RuNiGe2 [P4/mmm, no. 123], (110) slab, 8.6 Å slab
functional: DFT-PBEsol
average DOS within approximately ±0.2 eV of the Fermi level: 0.654 states/eV per atom